formula & symmetry & theory & shear modulus of elasticity [GPa] & Young's modulus of elasticity [GPa] \\
\hline
AlMg3CuS5 & R3m, #160 & r²SCAN & 41 & 104 \\
Tc2Pb5O12 & C2/c, #15 & r²SCAN & 6 & 16 \\
CsTh2Te3 & P4/mmm & r²SCAN & 33 & 80 \\
Gd2MgHfO6 & Ibca & r²SCAN & 57 & 151 \\
Tl2Ti7B12 & P-6m2, #187 & r²SCAN & 135 & 327 \\
Mg2SbI & I-42d & r2SCAN+rVV10 & 8 & 22 \\
AuNa2B5O9 & P212121, #19 & r²SCAN & 49 & 119 \\
HfMnCaO4 & Pmc21, #26 & r2SCAN+U & 69 & 179 \\
L11 CuPt & R-3m, #166 & r²SCAN & 82 & 218 \\
Bi2S4O11 & Cc, #9 & r²SCAN & 28 & 70 \\
Pd13Tl2 & Fmmm & r²SCAN & 35 & 97 \\
CaGe2O5 & P-1 & r²SCAN & 65 & 167 \\